Fe₂PtNi₉ (space group #65), uniaxially strained by +1.6% along [100] by DFT (PBEsol) => DOS near E_F (about ±0.4 eV) 1.098 states/eV per atom, degree of spin polarisation around E_F -50.65 %, largest local spin magnetic moment μ_spin 2.824 Bohr magnetons, strain energy 2.018 meV atom⁻¹, uniaxial tensile stress (negative in compression) 3.916 GPa
NbW₂MoS₈ (space group #156), biaxially strained by +2% in the (0001) plane by PBE+D3(BJ) (remark: doubtful) => DOS near E_F (about ±0.4 eV) 0.190 states/eV per atom
TiVO₄ (space group #7), biaxially strained by +2.25% in the (001) plane by DFT-LDA => DOS near E_F (about ±0.4 eV) 0.377 states/eV per atom, degree of spin polarisation around E_F 68.77 %, largest local spin magnetic moment μ_spin 0.716 Bohr magnetons
Sb2S (space group Cmce), at 6 GPa by DFT (r2SCAN) => DOS near E_F (about ±0.4 eV) 0.433 states/eV per atom
TiCo₆Ge₆ (space group #191), biaxially strained by +2% in the (11-20) plane by DFT (PBEsol) => DOS near E_F (about ±0.4 eV) 0.860 states/eV per atom, strain energy 12.18 meV atom⁻¹, mean biaxial stress (tension positive) 7.743 GPa
LaMnO3 (space group Pnma), +0.8% biaxial strain in the (001) plane by DFT (PBEsol) => DOS near E_F (about ±0.4 eV) 0.221 states/eV per atom, degree of spin polarisation around E_F 6.76 %, largest local spin magnetic moment μ_spin 3.170 Bohr magnetons, strain energy 0.744 meV atom⁻¹, mean biaxial stress (tension positive) 1.520 GPa; vs experiment: unstrained LaMnO3 (Pnma): ordered moment = 3.7 μB (for Mn)
VMo₂NbO₈ (space group #47) by LAK (remark: doubtful) => DOS near E_F (about ±0.4 eV) 0.597 states/eV per atom
Si₂GeSn (space group #8), +1% equibiaxial strain in (001), other strain components zero by DFT (PBEsol) => DOS near E_F (about ±0.4 eV) 0.096 states/eV per atom, strain energy 2.336 meV atom⁻¹, mean biaxial stress (tension positive) 1.672 GPa
skutterudite LaOs₄Sb₁₂, at 4 GPa by DFT-LDA (remark: doubtful) => DOS near E_F (about ±0.4 eV) 0.314 states/eV per atom
GeSi3C3Sn (space group P3m1), at 3 GPa by GFN1-xTB (tight binding) => DOS near E_F (about ±0.4 eV) 0.122 states/eV per atom
palladium(II) selenide (space group #84), uniaxially strained by +2% along [100] by DFT (PBE) => DOS near E_F (about ±0.4 eV) 0.218 states/eV per atom
TaMo₂N₃ (space group #164), +1.5% equibiaxial strain in (10-10), other strain components zero by DFT (PBEsol) => DOS near E_F (about ±0.4 eV) 0.431 states/eV per atom, strain energy 12.42 meV atom⁻¹, mean biaxial stress (tension positive) 12.74 GPa
CrMoN₂ (space group #164) by DFT (r2SCAN) (remark: doubtful) => DOS near E_F (about ±0.4 eV) 0.395 states/eV per atom, degree of spin polarisation around E_F 17.22 %, largest local spin magnetic moment μ_spin 2.252 Bohr magnetons
Mg₅In₂ (space group #12), biaxially strained by +2% in the (100) plane by DFT (PBE) => DOS near E_F (about ±0.4 eV) 0.362 states/eV per atom
antimony (space group #123) by DFT (PBE) (remark: doubtful) => DOS near E_F (about ±0.4 eV) 0.586 states/eV per atom, E − E(Pm-3m) -5.94 meV atom⁻¹
TiTa₂NbO₈ (space group #65) by DFT-LDA => DOS near E_F (about ±0.4 eV) 0.543 states/eV per atom